First-principles data

We ran r2SCAN meta-GGA on Hf2Co2Ag in P4/mbm, tetragonal and found that its shortest Co–Co distance is 2.41 Å, its shortest Hf–Co distance is 2.62 Å and its shortest Co–Ag distance is 2.82 Å.
We ran r2SCAN meta-GGA on YNiCuSn in F-43m, cubic and found that its shortest Cu–Sn distance is 2.82 Å, its shortest Ni–Sn distance is 2.82 Å and its shortest Y–Ni distance is 2.82 Å.
When PbSn5Br12 in C2/m, monoclinic is calculated with r2SCAN+rVV10, the shortest Sn–Br distance is 2.99 Å and the shortest Pb–Br distance is 3.04 Å.
When Ba2PoO4 in I4/mmm is calculated with r2SCAN meta-GGA, the shortest Po–O distance is 2.20 Å and the shortest Ba–O distance is 2.51 Å.
We ran r2SCAN+rVV10 on C6H4ClN3 in Fdd2 and found that its shortest C–H distance is 1.08 Å, its shortest N–N distance is 1.30 Å, its shortest C–N distance is 1.36 Å and its shortest N–Cl distance is 1.70 Å.
We ran r2SCAN meta-GGA on Ca3Au2Ga9 in Immm, orthorhombic and found that its shortest Ga–Ga distance is 2.53 Å, its shortest Au–Ga distance is 2.65 Å and its shortest Ca–Ga distance is 3.11 Å.
We ran r2SCAN meta-GGA on Ni5Ge2 in P63cm and found that its shortest Ni–Ge distance is 2.31 Å.
When Eu2MgReO6 in P2_1/c, monoclinic is calculated with r2SCAN meta-GGA, the shortest Re–O distance is 1.94 Å, the shortest Mg–O distance is 2.05 Å and the shortest Eu–O distance is 2.40 Å.
When K3In5Se8 in P422, tetragonal is calculated with r2SCAN+rVV10, the shortest In–Se distance is 2.62 Å and the shortest K–Se distance is 3.42 Å.
When La3AcZr4O14 in R-3m is calculated with r2SCAN meta-GGA, the shortest Zr–O distance is 2.11 Å, the shortest La–O distance is 2.33 Å and the shortest Ac–O distance is 2.42 Å.
When Na3CeBi3Se8 in R-3m, rhombohedral is calculated with r2SCAN+rVV10, the shortest Ce–Se distance is 2.87 Å, the shortest Bi–Se distance is 2.93 Å and the shortest Na–Se distance is 3.00 Å.
When La6NiBi2 in P-62m is calculated with r2SCAN+rVV10, the shortest La–Ni distance is 2.94 Å and the shortest La–Bi distance is 3.40 Å.
We ran r2SCAN+rVV10 on NaLiPaCl6 in P-31c, trigonal and found that its shortest Li–Cl distance is 2.57 Å, its shortest Pa–Cl distance is 2.65 Å and its shortest Na–Cl distance is 2.79 Å.
We ran r2SCAN meta-GGA on Ba2(Se2O5)(SeO3) in P-1 and found that its shortest Se–O distance is 1.66 Å and its shortest Ba–O distance is 2.69 Å.
When Y6CS2 in C2/m, monoclinic is calculated with r2SCAN+rVV10, the shortest Y–C distance is 2.47 Å and the shortest Y–S distance is 2.70 Å.
When KCuF3 in P4/mbm, tetragonal is calculated with r2SCAN+U, the shortest Cu–F distance is 1.88 Å and the shortest K–F distance is 2.85 Å.
We ran r2SCAN meta-GGA on CaAsF5 in P2_1/c, monoclinic and found that its shortest As–F distance is 1.76 Å and its shortest Ca–F distance is 2.19 Å.
We ran r2SCAN meta-GGA on SrPd5In7 in Imm2 and found that its shortest Pd–In distance is 2.72 Å, its shortest In–In distance is 2.91 Å and its shortest Sr–In distance is 3.18 Å.
We ran r2SCAN+rVV10 on BaCd2AsP in P3m1, trigonal and found that its shortest Cd–P distance is 2.69 Å, its shortest Cd–As distance is 2.71 Å and its shortest Ba–P distance is 3.26 Å.
When ZnSnP2O7 in P-1 is calculated with r2SCAN meta-GGA, the shortest P–O distance is 1.51 Å, the shortest Zn–O distance is 2.00 Å and the shortest Sn–O distance is 2.11 Å.
We ran r2SCAN meta-GGA on MgRhF6 in R-3, rhombohedral and found that its shortest Rh–F distance is 1.91 Å and its shortest Mg–F distance is 1.99 Å.
We ran r2SCAN meta-GGA on Ni2TeSe in Amm2, orthorhombic and found that its shortest Ni–Se distance is 2.38 Å and its shortest Ni–Te distance is 2.51 Å.
When Sr5Ge7 in P-62m, hexagonal is calculated with r2SCAN meta-GGA, the shortest Ge–Ge distance is 2.56 Å and the shortest Sr–Ge distance is 3.08 Å.
When Ba3PbUS6 in R-3c is calculated with r2SCAN+rVV10, the shortest U–S distance is 2.70 Å, the shortest Pb–S distance is 3.01 Å and the shortest Ba–S distance is 3.17 Å.